compound  symmetry  system  functional  remark  result
C2H5* → C2H4* + H* on the Si/Ti-terminated C54-TiSi2(131) surface (lattice parameters a < b < c)  -  -  harmonic transition-state theory on optB88-vdW//rev-vdW-DF2  the same calculation in rev-vdW-DF2 missed its lab check on barriers  base-10 logarithm of the forward reaction rate constant in s⁻¹ at 200 °C 8.0; base-10 logarithm of the forward reaction rate constant in s⁻¹ at 300 °C 8.9; base-10 logarithm of the forward reaction rate constant in s⁻¹ at 400 °C 9.7; log10 kb (s⁻¹ per site, unit coverages) at 300 °C 10.0
HfO2 (hafnium oxide)  Pca2_1  defect pair of a Ti-on-Hf substitution and a Zr-on-Hf substitution (Ti_Hf–Zr_Hf), charge +1, spin 1/2, about C1 symmetry, nucleus: Hf with 7 O at 2.09 to 2.23 Å, 2.14 Å from the atom with the most spin  r2SCAN on HSE06 geometries  hardly checked against measurements for such a metal; a lower, rearranged state exists; the electron may be partly the host's own; the isotropic part lacks core polarization  ¹⁷⁷Hf Fermi contact hyperfine interaction -17.4 MHz; ¹⁷⁷Hf anisotropic hyperfine parameter b (A∥ = a + 2b) -0.51 MHz
non-crystalline In–Ga–Zn oxide with [In]:[Ga]:[Zn] = 10:1:1  -  O atom (bonded to 3 In and 1 Ga at 1.90 to 2.46 Å), defect-free, quenched sample 7  HSE06 on r2SCAN geometries  such values missed their lab check; a learned potential made the glass  nuclear quadrupole coupling constant C_Q of ¹⁷O 3.25 MHz
the gas-phase reaction MoH2Cp2 + Si(NH2)(OSiH3)3 → MoH2(NH2)Cp + Si(OSiH3)3(cyclo[CHCHCHCHCH])  -  second reactant: a molecular model of an amino group on oxide; surface modeled: silicon oxynitride  ωB97X-D3(BJ)  -  interatomic distance R(Si-C) of the newly created bond in the second product 1.87 angstrom; Si–C Mayer bond order in the second product (new bond) 0.98; Hirshfeld atomic charge of silicon at the reaction centre in the second product 0.56 e
SiF3-Si(SiH3)2GeH3/H2O etch reaction (SiGe cluster model, Si-Si bond breaking, aqueous)  -  3 further explicit waters, in pure water, associative path  PBE0-D3(BJ)/SMD//B3LYP-D4  this method missed its lab check  activation free energy at 25 °C (largest rise from the reactants or any earlier minimum) 71.8 kJ mol⁻¹; lg(k/s⁻¹) per bond from Eyring theory in pure H2O at 25 °C 0.2
β-Ga2O3  -  Be-on-Ga substitution (Be_Ga), tetrahedral Ga site, charge +1, no free-carrier scattering, 1e20 defects/cm³  r2SCAN + T-matrix and Boltzmann transport  this method missed its lab check on dopants that give free carriers; the defect's scattering is probably a little low  mode-averaged phonon-defect scattering rate at ν = 1.5 THz 8.9 ns⁻¹; mode-averaged phonon-defect scattering rate at ν = 2 THz 47 ns⁻¹; mode-averaged phonon-defect scattering rate at ν = 3 THz 82 ns⁻¹; mode-averaged phonon-defect scattering rate at ν = 4 THz 87 ns⁻¹; mode-averaged phonon-defect scattering rate at ν = 6 THz 110 ns⁻¹
hydroxylated (0001) surface of wurtzite ZnO with 5.6 bridging OH groups per nm²  -  N atom (in C8H24N4Ta; bonded to 2 C and Ta; N-C 1.44 to 1.46 Å, N-Ta 2.10 Å; one of 2 alike) of the adsorbed product of the step O-H* + Ta(NMe2)5 → O-Ta(NMe2)4* + HNMe2, coverage 0.92 per nm²  r2SCAN ΔSCF on r2SCAN+rVV10 geometries  not checked against measurements; the slab has an unscreened polarization field; the product may have lower forms  ΔBE(N 1s) referenced to N with 2 C neighbors and one Ta neighbor in gaseous Ta(NMe2)5, 5-atom average -2.63 eV; initial-state part of the N 1s shift relative to N bonded to 2 C and Ta in gaseous Ta(NMe2)5, a mean over 5 such atoms -1.73 eV; ΔBE_FS(N 1s) vs. N bonded to 2 C and Ta in gas-phase Ta(N(CH3)2)5, averaged over 5 such atoms -0.90 eV
thermal ALD of MoSi2 on Mo/Si-terminated tetragonal MoSi2(110) from MoF5, then SiHCl3, then H2  -  doses: 10 Pa for 2 s then 100 Pa for 10 s then 100 Pa for 10 s, with 5 s purges  a mean-field microkinetic model on r2SCAN+rVV10//rev-vdW-DF2 (worse than guessing on published processes)  this model missed its lab check; growth from the precursor alone may be false; some by-products' volatility is assumed; a dose's limit may be the assumed depth at some temperatures  onset temperature of the ALD window in a scan from 50 to 400 °C 100 °C; upper bound of the ALD temperature window, 50–400 °C scan 400 °C
decomposition Mo((CH3)3CN)2(N(CH3)2)2(a) → Mo(CH3C(CH2)(CH3)N)((CH3)3CN)(N(CH3)2)2(a) + H(a) on pre-covered Mo(110), 9.1 CO nm⁻²  -  1.75 nm² cell  harmonic transition-state theory on RPBE//rev-vdW-DF2  the barrier may be far too high, as the path may not begin at the reactant's lowest pose; may be too fast, as any rise to the separated fragments isn't counted  decadic logarithm of the reactive sticking coefficient at 300 °C in the absence of blocking by the layer -35.5
GeS2 with an amorphous structure  -  reaction Ge-S + H2 → Ge-H + H-S of one molecule with one Ge-S bond, at one 2.22 Å bond picked as typical, with the attacked Ge bonded to 4 S, and the leaving S to 2 Ge at an angle of 106° to the bond  rev-vdW-DF2 on r2SCAN+rVV10 geometries  the same calculation in r2SCAN+rVV10 missed its lab check on reaction energies; a learned potential made the glass  E(product) − E(empty glass) − E(free molecule) 0.45 eV
monoclinic ZrO2  P2_1/c  Cl-on-O substitution (Cl_O), on the O site with 3 Zr neighbours at a mean 2.09 Å, net spin 0 μB at charge +3 and 1 μB at charge +2, in a metastable form at charge +2  DD-r2SCAN  it has rearranged away from the named sites; the same atoms are lower as another defect; one charge is never the lowest (negative U); one vibration describes it poorly; from an extrapolated curve; such barriers missed their lab check, and real ones can be far lower  Eb,n (classical, CC diagram, q = +3 before capture) 0.22 eV; Marcus-theory energy barrier to electron capture, initial charge +3 0.36 eV
Sb diffusion along the coincidence interface of Rh(111) with Ti-terminated TiN(111)  -  matched at 16:13 surface cells, rotated by 13.9°, TiN strained by -0.4% and -0.4%  DFT (PBEsol)  the same calculation in r2SCAN missed its lab check; an idealized interface  sum of migration energy along [-101] and any defect formation energy 3.34 eV; sum of migration energy along [1-21] and any defect formation energy 3.34 eV; minimum activation energy over directions, referenced to bulk diffusion -0.36 eV; ΔQ + E_seg for the direction of lowest activation energy, with ΔQ = Qgb − Q_bulk -0.60 eV